At the PBEsol ΔSCF on r2SCAN+rVV10 geometries level, a C atom (in C9H24HfN3; bonded to 3 H and N; one of 3 alike) of the adsorbed product of the step O-H* + Hf(NEtMe)4 → O-Hf(NEtMe)3* + HNEtMe on α-cristobalite SiO2(101) with 4.9 single silanols per nm² (coverage 0.61 per nm²) (remark: not checked against measurements; the product may have lower forms) shows a core-level C 1s binding-energy shift relative to C bonded to 3 H and N in gaseous Hf(NEtMe)4, a mean over 4 such atoms of -0.27 eV. At the r2SCAN ΔSCF on r2SCAN+rVV10 geometries level, a C atom (bonded to O, and to Hf of the surface) of intact adsorbed CO on clean monoclinic HfO2(-111) surface (adsorbate coverage of 0.76 per nm²) (remark: not checked against measurements; less sure, as electrons probably drifted into a level that the hole pulls down) shows a ΔBE(C 1s) vs. C bonded to O in CO(g) of -2.24 eV and a final-state relaxation contribution to the C 1s chemical shift from carbon bonded to oxygen in the free CO molecule of -3.37 eV.